Simulation summary

- amorphous Nb0.7Ti0.16Si0.14O2.35: r2SCAN with HSE06's shift (remark: a learned potential made the glass) calculated Tauc gap 4.21 eV, n at 633 nm 2.075